{"compound": "mercury(II) molybdate", "space_group": "P2/c", "method": "TPSS", "energy of formation [eV/atom]": -1.36}
{"compound": "NbCo2Si", "space_group": "Fm-3m", "method": "r²SCAN", "net moment [μB/atom]": 0.73}